First-principles data

| formula | space group | theory | remark | E_form [eV atom⁻¹] | experimental value |
|---|---|---|---|---|---|
| Cd2Zn3S4Se | Imm2 | rMS-RPBEl | doubtful: it includes the strain energy of another functional's geometry | -0.6 | - |
| Be3MgS3Se | P3m1, #156 | HSE06 | - | -1.1 | - |
| VOCl | C2/m | r²SCAN+D3(BJ) | - | -2.1 | VOCl (TiOCl type, Pmmn): formation enthalpy -149 kcal/mol (single crystal, recommended value) |
| ordered ZrTe0.5S0.5 | Pmc21, #26 | r2SCAN | - | -1.3 | - |
| SrBi2Al2O7 | R32, #155 | r2SCAN | - | -2.4 | - |
| ZrCuIn2 | P4/mmm | TM | - | -0.3 | - |
| Mg2SnHg3Se3Te3 | Cm, #8 | r2SCAN | - | -0.6 | - |
| Sr2Pb | Fm-3m, #225 | PET-OMAD-S (machine-learned potential) | - | -0.5 | - |
| Co2PdSi2 | P4/mbm, #127 | HSE06 | - | -0.4 | - |
| LiHgSeI | R3m, #160 | PBEsol+D3 | - | -0.8 | - |
| Sn2Si5C | Cmm2, #35 | PET-OMat-S (machine-learned potential) | - | 0.3 | - |
| full-Heusler Ba2AuSb | - | r2SCAN | - | -1.1 | - |
| ordered Cs0.5Rb0.5Li2P | Pmm2, #25 | HSE06 | - | -0.6 | - |
| BeZnTe2 | I-42d, #122 | HSE06 | doubtful: it includes the strain energy of another functional's geometry | -0.5 | - |
| MgScCuTe3 | P21/m, #11 | PBEsol | - | -0.8 | - |
| ScHf2N3 | P-3m1, #164 | PBEsol | - | -2.0 | - |
| ordered WSi0.75Ge0.25 | C2/m, #12 | PBEsol | doubtful: it relaxed to a cell whose proportions differ from the given one's by over 8% | 0.0 | - |
| Sn2Te5 | C2/m, #12 | PBEsol | - | -0.1 | - |
| PbMgSnHgTe4 | P2/m, #10 | r²SCAN+SOC | - | -0.4 | - |
| GaZn2Ge | R3m | TM | doubtful: it includes the strain energy of another functional's geometry | 0.2 | - |
| MoRh2Zn | P4/mmm, #123 | HSE06 | - | -0.4 | - |
| ordered Ga0.25Al0.75As0.5Sb0.5 | P-4m2, #115 | PET-MAD-S 1.6 (machine-learned potential) | - | -0.4 | - |
| Sn7Ge | I-42m | PBEsol | - | 0.0 | - |
| La2MgO2 | I4/mmm, #139 | LDA | - | -2.5 | - |